DFT results

TiV2O6 (space group Cm); r2SCAN+U and HSE06 (remark: signs depend on the cell's orientation); piezoelectric coefficient e11: 0.82 C/m2; piezoelectric coefficient e12: -1.44 C/m2; piezoelectric coefficient e13: 1.36 C/m2; piezoelectric coefficient e15: -1.00 C/m2; piezoelectric coefficient e24: 0.27 C/m2; piezoelectric coefficient e26: -0.27 C/m2
ReO3-type AlF3, mobile electrons; HSE06 with spin–orbit coupling; absolute Seebeck coefficient S(T = 300 K) at doping level N = 1e+18 cm⁻³: -418 μV/K; absolute Seebeck coefficient S(T = 300 K) at doping level N = 1e+19 cm⁻³: -226 μV/K; absolute Seebeck coefficient S(T = 300 K) at doping level N = 1e+20 cm⁻³: -76 μV/K